formula, space group, system, method, result
C5H10PN, "Pm, no. 6", -, r2SCAN+D4, V/N 14 Å³/atom
Fe2Li2MnO5, "P1, no. 1", -, r2SCAN meta-GGA, ρ_calc 3.87 g/cm^3; atomisation energy per atom 4.90 eV atom⁻¹
Gd3Mg4Ag2, P-6, -, DFT (PBE), ρ_calc 5.70 g/cm^3; signed distance to the hull of all other phases (positive above) 30 meV per atom; atomisation energy per atom 2.65 eV atom⁻¹; density of states at the Fermi energy 1.08 per eV per atom
Cl2Fe4O7Rb4, "P-3, no. 147", -, DFT (PBE), net magnetic moment μ 0.0 Bohr magnetons per atom
NbCoB2, Pnma, -, r2SCAN meta-GGA, modulus of rigidity 184 GPa; Young's modulus E 453 GPa
F3HgTl, "Pnma, no. 62", -, r2SCAN+rVV10, ρ_calc 8.76 g/cm^3; signed distance to the hull of all other phases (positive above) 32 meV per atom; atomisation energy per atom 2.90 eV atom⁻¹
CsF6FeNa2, "R-3, no. 148", -, r2SCAN+U, formation energy -2.9 eV atom⁻¹
LiO2Pd, "C2/m, no. 12", "double counting: following, kelvin: 600", PBEsol+DMFT at 600 K, "smaller of the magnetic-ion shares of the valence and conduction band edge states in DMFT, taken as 0 when no gap exists or a wide band sets it 52 %"
FeKMo2O8, "P-3m1, no. 164", "gap: HSE06, wavelength: 589, thickness: 500", "an independent-particle absorption spectrum (r2SCAN+U, shifted to HSE06's gap)", Abbe no. 20.3
Sr3Tm2O6, R-3c, -, HSE06 hybrid DFT, formation energy -3.1 eV atom⁻¹
MnO3Po, "Pnma, no. 62", -, r2SCAN+U, largest site-resolved magnetic moment 4.23 Bohr magnetons; magnetization 0.00 T; min(E_non-FM) − EFM -27 meV per magnetic atom
B6MgY, "Cmmm, no. 65", -, r2SCAN meta-GGA, net magnetic moment μ 0.0 Bohr magnetons per atom
La2PbRh2, "P4/mbm, no. 127", -, r2SCAN meta-GGA, net magnetic moment μ 0.0 Bohr magnetons per atom
Ni2NbO3F3, Pmn21, -, r2SCAN+U, spin polarisation of the current along its most favourable direction 0.0 %; maximal altermagnetic spin-splitting energy 0.00 eV; average altermagnetic (AM) splitting of opposite-spin bands 0.000 eV; E(lowest non-altermagnetic order) − E(lowest altermagnetic order) -0.4 meV per magnetic atom
Ba4I5Sb, "Immm, no. 71", -, r2SCAN+rVV10, ρ_calc 4.52 g/cm^3; atomisation energy per atom 3.74 eV atom⁻¹
Ga2MgSc2, "P4/mbm, no. 127", -, r2SCAN meta-GGA, formation energy -0.6 eV atom⁻¹
B2LaO6Ti, "R-3, no. 148", -, r2SCAN meta-GGA, modulus of rigidity 43 GPa; Young's modulus E 118 GPa
NaBa2PuO6, P21/c, -, r2SCAN meta-GGA, energy release (−ΔE) on reactive uptake of CO2 1.52 eV per molecule; gravimetric CO2 uptake in the first step 10.4 %
CdMgNi4, "F-43m, no. 216", -, DFT (PBEsol), formation energy -0.1 eV atom⁻¹
Cs2FeO8S2, "C2/m, no. 12", -, r2SCAN meta-GGA, largest site-resolved magnetic moment 3.49 Bohr magnetons; magnetization 0.00 T; min(E_non-FM) − EFM -3 meV per magnetic atom
Na2CdSe2, P3m1, -, r2SCAN+rVV10, position of the strongest infrared absorption line 120 cm-1; IIR of the most intense line 306 km/mol per formula unit; volume-normalised total infrared band strength 6.29 km/mol per Å³; fraction of the total IR intensity in the strongest line 40 %; maximum zone-center phonon frequency without the nonanalytic correction 254 cm-1
Rb2Ag2F5, P4/mmm, -, r2SCAN meta-GGA, ρ_calc 4.77 g/cm^3; signed distance to the hull of all other phases (positive above) 23 meV per atom; atomisation energy per atom 3.32 eV atom⁻¹; density of states at the Fermi energy 0.28 per eV per atom
As7Sb, "P1, no. 1", -, r2SCAN+rVV10, ρ_calc 5.42 g/cm^3; atomisation energy per atom 2.98 eV atom⁻¹
LaZnNTe, P63mc, -, an optimally tuned hybrid (PBE-based), tuned short-range Hartree–Fock exchange fraction 14.0 %; spread of the Wannier function used for tuning 2.53 Å²